Computed values

When tin-site antimony in rutile SnO2 (#136) (charge state +1, free-carrier scattering neglected, defect concentration 1 × 10²⁰ cm⁻³, directionally averaged) is calculated with PBEsol (partly with r2SCAN force constants) + T-matrix and Boltzmann transport (remark: the same calculation in r2SCAN missed its lab check on dopants that give free carriers; the defect's scattering is probably a little low), the lattice thermal conductivity at 300 K (with only the defect's force-constant change) is 36.7 W/(m K). When a Ga atom (neighbours O at 1.82, 1.87, 1.88 and 1.89 Å; nearest metal Zn at 3.10 Å; 2.37 Å from the defect) at interstitial H (charge +1; as a hydroxyl; nearest metals Ga at 2.4 Å, Zn at 2.5 Å, Ga at 2.7 Å, Ga at 3.4 Å and Zn at 3.5 Å) in amorphous InGaZnO4 with a low mass density of 5.24 g cm⁻³ is calculated with r2SCAN ΔSCF (remark: not checked against measurements; a learned potential made the glass; without the cell's charged background, about 0.2 eV higher per unit of positive charge), the core-level Ga 2p binding-energy shift (relative to its element's mean in the defect-free film) is 0.25 eV. We ran ωB97M(2)//PBE0-D3(BJ) on the gas-phase reaction Fe(iPr-amd)2 + NH3 → Fe(NH2)(iPr-amd) + HiPr-amd (iPr-amd: N,N'-diisopropylacetamidinato) (remark: not checked against measurements; the saddle lies below the separated products; the reactants first form a complex; the barrier from the reactants' complex may be much higher) and found that its activation enthalpy at 298 K (one step, from separated reactants) is -8.0 kJ/mol. We ran rev-vdW-DF2 on cyclo[CH2CH2CH2CHCH] adsorbate on the Si-terminated (111) surface of NiSi2 (remark: this method missed its lab check) and found that its adsorption energy (negative if bound) is -1.23 eV and its formation energy (against CH4(g) and H2(g)) is 3.58 eV. We ran rev-vdW-DF2 on Ru(0001) under a methylated silica monolayer that faces it with 2 metal-bound oxygens and 2 hydroxyl groups per Si8O12 cell (representing a low-k dielectric) (remark: not checked against measurements; an idealized interface) and found that its energy gained as the hydroxylated monolayer bonds to the metal and releases H2 (positive if favorable) is 0.422 J/m². We ran RPBE//r2SCAN+rVV10 on the reaction BH3(g) → BH2* + H* (dissociative adsorption) at the two atoms of one dimer (bare Si and bare Si) on otherwise bare Ge(001)-2×1 surface with a full top layer of Si atoms (2.56 nm² slab cell) (remark: not checked against measurements) and found that its reaction energy (from the separated reactants to the product) is -1.58 eV. We ran HISS on a N3≡Ga• dangling bond near the SiO2/Al0.25Ga0.75N polar-face interfaces (0.6 Å into the Al0.25Ga0.75N from interface 1, the metal face, (0001), of Al0.25Ga0.75N against SiO2, total charge 0, reaction: Ga• + HCl → Ga-Cl + H) (remark: one path at one site in one model; the released atom ends up bonded, not free; an end point may not be fully relaxed; may include a change elsewhere in the stack; more than one step, with one saddle converged; the path dips below its start; not checked against measurements) and found that its forward barrier is 0.31 eV. We ran r2SCAN+rVV10 on the reaction O-H* + SiMe2(nOct)(NMe2) → O-SiMe2(nOct)* + HNMe2 (SiMe2(nOct)(NMe2) = (dimethylamino)dimethyl(octyl)silane) on amorphous Al2O3 film surface with an areal OH density of 7.2/nm² (lateral cell area: 2.22 nm²) (remark: one patch of a glass that a learned potential made; the slab has a lower form) and found that its H-N distance at the transition state (a bond that the reaction forms) is 1.03 Å, its Si-O distance at the transition state (a bond that the reaction forms) is 1.84 Å, its O-H distance at the transition state (a bond that the reaction breaks) is 2.34 Å, its Si-N distance at the transition state (a bond that the reaction breaks) is 2.13 Å, its lower bound on the transition state's imaginary frequency is 47 cm-1 and its zero-point correction to the transition-state energy (relative to the separated reactants) is 0.16 eV. When Ti solute at the (11-23)[1-100] symmetrical tilt grain boundary in hcp Ru (solute replacing Ru at 0.6 Å from the GB plane, coverage of 1 atom per 0.83 nm²) is calculated with r²SCAN (remark: this method missed its lab check), the segregation energy from a substitutional site in bulk Ru (negative if bound) is -0.64 eV. We ran r²SCAN on an O atom (bonded to 4 In at 2.13 to 2.38 Å) in amorphous indium zinc oxide with an atomic In:Zn ratio of 2:1 (melt-quench model no. 2, without defects) (remark: such values missed their lab check; a learned potential made the glass) and found that its quadrupole coupling C_Q of ¹⁷O is 1.81 MHz and its field-gradient asymmetry η is 0.78. When V_Sn in free-standing monolayer SnO is calculated with dielectric-dependent range-separated hybrid r2SCAN (remark: such values missed their lab check), the transition level above valence band (+1/0) is 1.19 eV, the transition level below conduction band (+1/0) is 4.43 eV, the transition level relative to the vacuum level (+1/0) is -5.87 eV, the transition level above valence band (0/-1) is 2.05 eV, the transition level below conduction band (0/-1) is 3.57 eV and the transition level relative to the vacuum level (0/-1) is -5.01 eV. When the etch step Cl2(g) → Cl (on a further Si) + Cl (on the site's own Si and its neighbour Si), with the surface's Si-Si parted (the first reaction of Cl2 near the Si-H end group's bond of (*Si)2(*SiH)SiH) on Si(100)-(2×1):H with one H on each dimer atom (lateral cell area of 1.18 nm²) is calculated with HSE06-D3(BJ)//r2SCAN+rVV10 (remark: not checked against measurements), the adsorption energy before reaction (negative if bound) is -0.29 eV and the reaction energy (from the separated reactants to the product) is -1.57 eV.